First-principles data

Calculations on Au2GaSb in R-3m with optB88-vdW yield a density of states within about 0.2 eV of the Fermi level of 0.445 states/eV per atom and a mean Fermi velocity of 10.91 10⁵ m/s.

With r2SCAN+D3(BJ)-ATM+SOC, we obtain for zirconium ditelluride (ZrTe2) in R-3m (at a pressure of 3 GPa) a density of states within about 0.2 eV of the Fermi level of 0.263 states/eV per atom and a mean Fermi velocity of 5.337 10⁵ m/s.

With r2SCAN-L, we obtain for β-Sn in I41/amd (+3% uniaxial strain along [110]) a density of states within about 0.2 eV of the Fermi level of 0.486 states/eV per atom and a mean Fermi velocity of 12.47 10⁵ m/s.

With HISS, we obtain for Rh2ZnIn in P4/mmm (-1% biaxial strain in the (110) plane) a density of states within about 0.2 eV of the Fermi level of 0.235 states/eV per atom, a mean Fermi velocity of 8.535 10⁵ m/s, an energy relative to the unstrained cell of 3.384 meV/atom and a mean in-plane stress, positive in tension of -3.809 GPa.

With DFT-r2SCAN, we obtain for CdF6NaRb in P312 (shear strain of +3% between the [11-20] and [0001] directions) a density of states within about 0.2 eV of the Fermi level of 1.218 states/eV per atom, an energy relative to the unstrained cell of 0.595 meV/atom and a shear stress of 0.329 GPa.

With DFT-r2SCAN, we obtain for InSi2Zr in P4/mmm a density of states within about 0.2 eV of the Fermi level of 0.553 states/eV per atom, a Drude plasma energy (mean over directions) of 7.146 eV, a Drude plasma energy (in the basal plane) of 7.119 eV, a Drude plasma energy (along c) of 7.199 eV, a resistivity times mean free path, ρλ (mean over directions) of 8.252 10⁻¹⁶ Ω m² and a resistivity times mean free path, ρλ (in the basal plane) of 8.138 10⁻¹⁶ Ω m².

Calculations on CoGe2Al6 in P-62m with HISS yield a density of states within about 0.2 eV of the Fermi level of 0.146 states/eV per atom.

Calculations on rutile vanadium dioxide (cell parameters taken from CrO2) with DFT-r2SCAN yield a density of states within about 0.2 eV of the Fermi level of 0.481 states/eV per atom, a spin polarisation near the Fermi level of 100 % and a largest spin moment on one atom of 0.945 μB.

With vdW-DF-cx, we obtain for LiNiRhSc in F-43m (cell parameters taken from ScRhNiZn) a density of states within about 0.2 eV of the Fermi level of 0.354 states/eV per atom, a mean Fermi velocity of 6.498 10⁵ m/s and a largest spin moment on one atom of 0.000 μB.

Calculations on InSnSb in P3m1 (on the lattice of AuSnSb) with SCAN+rVV10 yield a density of states within about 0.2 eV of the Fermi level of 0.392 states/eV per atom.

With WC, we obtain for TiRh2Cu in P4/mmm a density of states within about 0.2 eV of the Fermi level of 0.934 states/eV per atom and a mean Fermi velocity of 2.687 10⁵ m/s.

Calculations on CuGaIrPd in F-43m with optPBE-vdW yield a density of states within about 0.2 eV of the Fermi level of 0.371 states/eV per atom and a mean Fermi velocity of 5.488 10⁵ m/s.

With DFT-HSE06, we obtain for GaIr2Ti in P4/mmm a density of states within about 0.2 eV of the Fermi level of 0.260 states/eV per atom and a mean Fermi velocity of 8.449 10⁵ m/s.

Calculations on CuTiW in I4mm (cell parameters taken from TiWAl) with vdW-DF2 yield a density of states within about 0.2 eV of the Fermi level of 1.371 states/eV per atom and a mean Fermi velocity of 2.170 10⁵ m/s.

Calculations on BaSi2 in P6/mmm with DFT-PBEsol yield a density of states within about 0.2 eV of the Fermi level of 0.580 states/eV per atom and a mean Fermi velocity of 5.491 10⁵ m/s.

Calculations on MoSi2V2 in P4/mbm with DFT-HSE06 yield a density of states within about 0.2 eV of the Fermi level of 0.496 states/eV per atom.